Calculated properties

When Ba2V3O9 (P21, #4) (evaluated at temperature T = 300 K) is calculated with r2SCAN+U, the a-axis lattice thermal conductivity of a single 100 nm grain is 0.63 W/(m K), the phonon thermal conductivity in the b direction inside one 100 nm grain is 1.0 W/(m K) and the κL along c in a single 100 nm grain is 0.77 W/(m K). We ran DFT-r2SCAN on Ca2Pt3ZnSi4 (P-4m2, #115) and found that its ħω_max is 45 meV.